Simulation summary

| Crystal | Symmetry | Theory | AFQMC correction to E_coh [eV per atom] |
|---|---|---|---|
| CdGaAlSe4 | I-4 | AFQMC on cohesion (against r2SCAN+rVV10) | -0.10 |